Simulation summary

When the reaction Rh(CH2CHCH2)3* → Rh(CH2CHCH2)2(CH2CHCH)* + H* on Rh(111) precovered with 1.9 CH2CHCH2 per nm² (1.57 nm² cell) is calculated with RPBE//rev-vdW-DF2 (remark: the barrier may be far too high, as the path may not begin at the reactant's lowest pose; any barrier to entering the layer is left out), the saddle-point energy with respect to the gaseous reactant is 1.43 eV.
When substitutionally F-doped Zn₂SnO₄ (P₄₁₂₂) (3.12% of O sites, 1.5×10²¹ cm⁻³) (periodic dopant array (neutral), site among 3 Zn and 1 Sn, lattice not relaxed for doping (undoped r2SCAN), site symmetry 1, without SOC) is calculated with r2SCAN (remark: not checked against measurements; another form is close in energy, and other methods may prefer it), the electron–dopant coupling strength (RMS matrix element × cell volume, Δk = 0.81 Å⁻¹, 1.69 eV from the CB edge) is 12 eV Å³.
When the exit-channel complex of the gas-phase WO(CH₃)₃Cl + Al(CH₃)₃ → WO(CH₃)₄ + Al(CH₃)₂Cl ligand exchange (singlet spin state) is calculated with r2SCAN-D4//ωB97X-D3(BJ) (ωB97X-V for some structures) (remark: not checked against measurements), the H(298 K) − ΣH(free reactants, 298 K) is -130.2 kJ mol⁻¹.
When carbon-site chlorine next to carbon-site phosphorus in 4H-SiC (No. 186) (global-minimum configuration found for each charge state) is calculated with r2SCAN (remark: the pair may not be bound; not checked against measurements), the minimum principal component of the elastic dipole tensor, charge state +1, Fermi level at the valence band maximum (positive for expansion) is 33.7 eV, the P2 (principal elastic dipole components ordered P1 ≤ P2 ≤ P3, positive = expansive), q = +1, EF = E_VBM is 34.2 eV and the largest principal elastic dipole component, q = +1, Fermi level referenced to and set at the VBM (positive sign for lattice dilation) is 40.0 eV.
We ran r2SCAN+rVV10//rev-vdW-DF2 on the reaction Al(N(CH3)2)3* → Al(N(CH3)2)2* + N(CH3)2* on Al-terminated RuAl(100) precovered with 1.9 dmbd per nm² (1.61 nm² cell, dmbd: 2,3-dimethylbutadiene) (remark: the same calculation in rev-vdW-DF2 missed its lab check on clean surfaces' barriers; the layer rearranges into a higher form than its reference, and a lower one may exist) and found that its energy barrier for the surface reaction from the adsorbed initial state is 1.51 eV and its saddle-point energy with respect to the gaseous reactant is 0.75 eV.
When F trapped at a vacancy of Si in orthorhombic ZrSi₂ (No. 63) (minimum-energy Si position, F coordination: 2 Zr + 3 Si) is calculated with r2SCAN, the F Bader charge is -0.85 e and the fluorine atomic volume V from Bader partitioning is 10.7 Å3.
When Ag(C₂H₂N₃)(H₂O)(aq) + C₂H₂N₃⁻ = Ag(C₂H₂N₃)₂⁻ + H₂O (ligand, in any protonation state: 1,2,4-triazole) is calculated with ωB97M-V/SMD//B3LYP-D4 with 12 explicit outer waters (remark: this method missed its lab check; the method's mean absolute error on like measurements is 2.5 log units), the log stability constant (log₁₀ K) at 25 °C is 5.5 and the standard reaction Gibbs energy at 25 °C is -31.3 kJ mol⁻¹.
We ran HSE06 on aluminum on a lattice site next to hydrogen at an interstitial site in Ge (global-minimum configuration found for each charge state) and found that its lowest principal elastic dipole moment at charge 0 (positive sign: defect expands the lattice) is 4.7 eV, its middle principal value of the elastic dipole tensor Pij at q = 0 (positive = expands the crystal) is 5.0 eV and its largest principal value of the elastic dipole tensor in charge state 0 (positive for lattice expansion) is 7.0 eV.
When the reaction B-O + H2S → B-SH + H-O of one molecule with one B-O bond in BPSG dielectric containing three boron and two phosphorus atoms per 14 silicon atoms (represented by Si₂₈B₆P₄O₇₅) (attack on B in one BO3 unit, breaking a representative 1.36 Å bond to the O that bridges 1 B and 1 Si at 137°) is calculated with r2SCAN+rVV10 (remark: the glass is a bond-switching model; the attacked bond doesn't fully break), the change in zero-point energy from the isolated gas molecule and empty glass to the transition state is 0.00 eV and the ZPE correction to the reaction energy (from the gas-phase molecule and pristine glass) is 0.14 eV.
When a Ge dangling bond (backed by two Ge and one Si) with added SH near the interface of SiO2 on relaxed Si0.25Ge0.75(001) (0.5 angstroms inside the Si₀.₂₅Ge₀.₇₅ from interface 2) is calculated with TASK (remark: one site in one model; one charge is only metastable; a lower structure may be missing; the passivant also bonds to other atoms; its depth differs with its charge; the same calculation in HSE06 missed its lab check), the +2/0 CTL relative to the Si₀.₂₅Ge₀.₇₅ VBM is -1.15 eV.
When Sn on Hf's site next to interstitial Cu in monoclinic HfO2 (P21/c) (charge +2, spin 1/2, about C1 symmetry, nucleus: O with 1 Cu at 1.93 Å, 2 Hf at 2.14 to 2.22 Å and 1 Sn at 2.15 Å, 1.93 Å from the atom with the most spin) is calculated with r2SCAN on HSE06 geometries, the ¹⁷O NQCC is 3.71 MHz and the Voronoi spin population of the atom is 0.099 electrons.
We ran RPBE//rev-vdW-DF2 on the reaction AlH3(N(CH3)3)* → AlH2(N(CH3)3)* + H* on Al-terminated γ-TiAl(110) precovered with 17.5 Al per nm² (surface cell area 1.37 nm²) and found that its energy barrier for the surface reaction from the adsorbed initial state is 0.32 eV, its saddle-point energy with respect to the gaseous reactant is -0.20 eV and its difference in gas-referenced transition-state energy between the covered and clean surfaces (covered − clean) is 0.53 eV.
We ran RPBE on r2SCAN geometries on Hf on Ru's site in amorphous Ru50Ti50 (mean over sites) (remark: not checked against measurements; a learned potential made the glass; some hops end in hardly any well; only 2 sites gave a value; sites were chosen for an easy hop of the host's atom) and found that its migration barrier into a neighboring Ru vacancy is 0.32 eV.
We ran r2SCAN on boron-doped In₂O₃ (Ia-3) with [B_In] = 1.9×10²¹ cm⁻³ (6.25% of that sublattice) (ordered array of neutral impurities, 6 nearest-neighbor O, pure host's r2SCAN lattice, local symmetry 1, spin-orbit coupling neglected) (remark: not checked against measurements; another form is close in energy, and other methods may prefer it) and found that its energy shift of the top of the valence band on doping, with the cores of the host atoms lined up is 0.045 eV, its spectral weight PKm(k) of the valence band edge state is 63 %, its B contribution to the valence band maximum is 0.0 %, its doping-induced conduction band edge shift (aligned at the host cores) is 0.090 eV, its conduction-band-edge spectral weight after doping is 89 % and its B share of the CB edge is 0.6 %.
We ran PBEsol on r2SCAN geometries on yttrium diffusing by the vacancy mechanism in tetragonal CuAl₂ (No. 140) (substitutional on the Al site, paired with V_Al) (remark: not checked against measurements) and found that its Eb(solute–vacancy), with Eb > 0 for attraction is 1.58 eV.
We ran a mean-field microkinetic model on optB88-vdW//rev-vdW-DF2 (worse than guessing on published processes) on thermal ALD of NiAl on Al-terminated NiAl(100) from Ni(tmeda)Cl2, then Al(CH3)3 (doses: 10 Pa for 2 s then 100 Pa for 10 s, with 5 s purges, tmeda: tetramethylethylenediamine) (remark: this model missed its lab check; growth from the precursor alone may be false; the precursor already loosens a ligand as it lands; the model has no sink for the precursor's carbon, so any that stays limits growth; saturation is unsure, as dense layers rebuild the surface; no growth of NiAl, with solid C favoured; that may be false, as this functional puts deposition too far uphill; not yet steady) and found that its net Al GPC at 100 °C is 0.00 atoms/nm², its net Ni GPC at 100 °C is 0.012 atoms/nm², its net Al GPC at 300 °C is 0.029 atoms/nm² and its net Ni GPC at 300 °C is 0.00 atoms/nm².
We ran LAK on r2SCAN geometries on an O atom (bonded to 1 In, 1 Ga and 1 Zn; 3.07 Å from the defect) at interstitial H (charge -1; as H on metal; nearest metals Zn at 1.6 Å, Zn at 1.8 Å, In at 2.6 Å, Ga at 3.1 Å and Ga at 3.4 Å) in a-InGaZnO (In:Ga:Zn = 2:3:1) (remark: such values missed their lab check; a learned potential made the glass; usually not the lowest form at this charge; includes a lasting rearrangement of the glass) and found that its ¹⁷O quadrupole coupling constant (C_Q) is 3.84 MHz.
When B_Si close to the Si₄O₅N₂–Si(001) interface (mixed N/O coordination (1 N, 3 O), 1.5 Å inside a-Si₄O₅N₂ from interface 2) is calculated with HSE06 (remark: one site in one model; shallow levels aren't counted), the Fermi-level-independent charge state within the band gap of Si is -1 e.
We ran harmonic transition-state theory on rev-vdW-DF2 on the reaction Ru(PhEt)* → Ru* + PhEt* on Ru(10-11) (PhEt: ethylbenzene) (remark: this method missed its lab check on barriers; DFT didn't follow the whole path) and found that its log₁₀ of the forward rate constant kf (s⁻¹) at 200 °C is 2.6, its log₁₀ of the forward rate constant kf (s⁻¹) at 300 °C is 4.4, its log₁₀ of the forward rate constant kf (s⁻¹) at 400 °C is 5.6 and its common logarithm of the rate constant of the back reaction in s⁻¹ per site, at 300 °C and unit coverages is 0.4.
When tin-site aluminum next to tin-site aluminum in tetragonal rutile SnO₂ (charge -1, spin 1/2, about Cs symmetry, nucleus: Sn with 6 O at 2.04 to 2.21 Å, 2.21 Å from the atom with the most spin) is calculated with HSE06 (remark: the isotropic part lacks core polarization), the Fermi contact term of the ¹¹⁹Sn hyperfine interaction is 138 MHz and the A_dip(¹¹⁹Sn) (A∥ = A_iso + 2A_dip) is 7.80 MHz.
We ran RPBE//r2SCAN+rVV10 on a neutral Sb atom on Si's site in clean Si(001)-(2×1) surface, εxx = εyy = +3.0% (2.51 nm² surface cell) (remark: r2SCAN+rVV10 missed its lab check; a bare dimer is flat rather than buckled in some state; on this stretched face a flat dimer may be lower; the reference has a trapped carrier, so it depends on that one's depth) and found that its segregation energy from the ninth to the second atomic layer, negative if favourable is -0.47 eV, its ΔE_seg (L9 → L3, trough site between dimer rows), <0 favourable is -0.37 eV, its ΔE(9→4) between dimer rows, negative when favorable is -0.29 eV, its E_seg(9→4), site below a dimer row, negative = favourable is -0.25 eV and its ΔE_seg (L9 → L6), <0 favourable is -0.13 eV.
When SiFI₂* dissociation to SiFI* + I* on the Ti₅Si₃(0001) surface exposing both Si and Ti is calculated with harmonic transition-state theory on rev-vdW-DF2 (remark: this method missed its lab check on barriers; the program warned about an electronic state; the barrier may be far too high, as the path may not begin at the reactant's lowest pose), the log₁₀ of the forward rate constant kf (s⁻¹) at 200 °C is 6.0, the log₁₀ of the forward rate constant kf (s⁻¹) at 300 °C is 7.1, the log₁₀ of the forward rate constant kf (s⁻¹) at 400 °C is 7.9 and the common logarithm of the rate constant of the back reaction in s⁻¹ per site, at 300 °C and unit coverages is -5.3.
When interstitial O near the interface of Al2O3 on GaN(0001) (3.8 Å into the amorphous Al2O3 from interface 1, the Ga face, (0001), of GaN against Al2O3, bonded to 2 Al + 1 O at charge 0, bonded to 3 Al at charge -2) is calculated with TASK (remark: one site in one model; the same calculation in HSE06 missed its lab check), the 0/-2 CTL relative to the GaN VBM is 0.44 eV.
We ran r2SCAN+rVV10 on an α-In2Se3-type monolayer of Ga2O3 (uniform polarization reversal at fixed lattice, starting with the fourfold metal below and sixfold above, s is the path length over all atoms) (remark: not checked against measurements) and found that its E(s) − E(0) at s = 1.87 Å is 78.2 meV per 5-atom cell.
We ran RPBE//r2SCAN+rVV10 on the etch step *OH + *OH → *O + H2O(g) (H2O forming from OH and a neighbouring OH; once the site has reacted with 2 HCl) on clean (110) surface of RuO₂ (1.18 nm² surface cell) (remark: not checked against measurements; its electronic state is in doubt; r2SCAN+rVV10's magnetism here may be an artefact; the initial surface may have a lower form) and found that its ΔEr for forming the separated products is 1.98 eV and its reaction energy excluding product desorption is 0.81 eV.
When [Ce(NO₂)(H₂O)₇]2+ in water (distorted capped square antiprismatic, doublet, ligand bound by 2 O; ligand, in any protonation state: nitrite) is calculated with B3LYP-D4/C-PCM with no outer waters, the highest vibrational wavenumber in the harmonic approximation is 3836 cm-1.
We ran BEEF-vdW on rev-vdW-DF2 geometries on an ordered monolayer of the phosphonic acid C6H6F9O3P (R-PO(OH)2 → RPO3H* + ½ H2, R = 1H,1H,2H,2H-perfluorohexyl) on bare (100) surface of TiN (remark: this kind of calculation missed its lab check) and found that its surface coverage that minimizes the energy per molecule (out of 2.8, 3.2 and 3.74) is 3.74 molecules/nm².
When the band of the bend of SiH bonded to three Si (4 modes per cell) at the reacting site after the step Si-H* + Si(nPr)Cl3 → Si-Si(nPr)Cl2* + HCl on H-terminated Si(100)-(2×1) (one H per dimer atom) (cell area 1.2 nm²) is calculated with PBEsol (remark: not checked against measurements; the product may have lower forms), the IR intensity per cell with the field normal to the surface is 0.1 km/mol.
We ran HSE06 on r2SCAN geometries on vanadium-doped SiGe (F-43m) with a dopant concentration of 7.3×10²⁰ atoms/cm³ (3.12% of the silicon replaced) (chemically ordered alloy, periodic neutral impurities, r2SCAN lattice of the undoped host, spin-orbit coupling neglected) (remark: this method missed its lab check) and found that its optical (conductivity) effective mass of holes is 0.436 m0 and its bare plasma energy is 1.52 eV.
When the reaction TiF4* → TiF3* + F* on Al-terminated Al3Ti(110) precovered with 17.9 Ti per nm² (1.4 nm² cell) is calculated with rev-vdW-DF2 (remark: this method missed its lab check on clean surfaces' barriers; the surface itself rearranges; the program warned about an electronic state), the saddle-point energy with respect to the gaseous reactant is -5.13 eV and the difference in gas-referenced transition-state energy between the covered and clean surfaces (covered − clean) is -3.82 eV.
When silicon-site tin next to a missing silicon atom in alpha-quartz SiO₂ (M_tot = 1 μ_B at q = -1, M_tot = 0 μ_B at q = -2, metastable state at q = -2) is calculated with HISS (remark: the same atoms are lower as another defect; it has rearranged away from the named sites; such values missed their lab check), the relaxation energy in charge state -1, from the equilibrium geometry of charge state -2 is 1.79 eV and the relaxation energy in charge state -2, from the equilibrium geometry of charge state -1 is 1.78 eV.
We ran PBEsol ΔSCF on r2SCAN+rVV10 geometries on a C atom (in C6H16NSi; bonded to H, N and 2 C; one of 2 alike) of reacted SiH3(NiPr2) (split into C6H16NSi (on Cu and O) and H (on Cu)) on clean (111) surface of Cu₂O (areal coverage of 0.81 per square nanometer) (remark: its lab check passed, but had no case like this; another termination may be more stable; the surface is metastable, as it has a lower form; includes a rearrangement of the slab; other products may be lower; less sure, as electrons probably drifted into a level that the hole pulls down) and found that its C 1s BE (vs. E_vac of the adsorbate-free surface, one-point calibration to experiment) is 291.44 eV.